| Crystal | Space group | Case | Functional | Remark | Result |
|---|---|---|---|---|---|
| CeOsSi3 | I4mm | (1 0 0) face, 12.5 Å thick film | PBEsol | - | near-Fermi-level density of states (DOS, window half-width ≈ 0.2 eV) 1.150 states/eV per atom |
| AgSiY | Pnma | (0 0 1) face, 11.9 Å thick film | HSE06 | - | near-Fermi-level density of states (DOS, window half-width ≈ 0.2 eV) 0.243 states/eV per atom |
| Bi2CSc2Ti2 | I4/mmm | (0 0 1) face, 22.3 Å thick film | r2SCAN | - | near-Fermi-level density of states (DOS, window half-width ≈ 0.2 eV) 0.697 states/eV per atom |
| IrO4Ti | - | (110) slab, film thickness ca. 9 Å, Miller indices {100} in the underlying tetragonal lattice, S substitution at the outermost O positions | r2SCAN | - | near-Fermi-level density of states (DOS, window half-width ≈ 0.2 eV) 0.470 states/eV per atom |
| Ga3Ge2Mg3Pt | P-62m | - | HSE06 | - | near-Fermi-level density of states (DOS, window half-width ≈ 0.2 eV) 0.150 states/eV per atom |
| Cu2OTi3 | P4132 | (0 0 1) face, 8.3 Å thick film | BEEF-vdW | - | near-Fermi-level density of states (DOS, window half-width ≈ 0.2 eV) 1.043 states/eV per atom |
| Cu2InSn | Pmmn | (1 0 0) face, 8.2 Å thick film | r2SCAN | doubtful | near-Fermi-level density of states (DOS, window half-width ≈ 0.2 eV) 0.436 states/eV per atom |
| Mn2Ni4Zn3 | C2/m | (0 0 1) face, 14.7 Å thick film | HISS | - | near-Fermi-level density of states (DOS, window half-width ≈ 0.2 eV) 0.288 states/eV per atom; spin polarization near EF -16.89 %; largest on-site spin moment 4.158 μ_B |
| Ag5Mg4Zr | P4/mmm | (1 1 0) face, 8.9 Å thick film | PBEsol | doubtful | near-Fermi-level density of states (DOS, window half-width ≈ 0.2 eV) 0.594 states/eV per atom |
| N3Y4 | I4/mmm | (1 0 0) face, 12.2 Å thick film | SOGGA | - | near-Fermi-level density of states (DOS, window half-width ≈ 0.2 eV) 0.330 states/eV per atom |
| Al2C2MoNb3 | P3m1 | (11-20) face, 4.6 Å thick film | HSE06 | - | near-Fermi-level density of states (DOS, window half-width ≈ 0.2 eV) 0.284 states/eV per atom |
| CoRh8 | I4/mmm | - | r2SCAN | not the ground state | near-Fermi-level density of states (DOS, window half-width ≈ 0.2 eV) 1.358 states/eV per atom; spin polarization near EF 17.75 %; largest on-site spin moment 1.973 μ_B |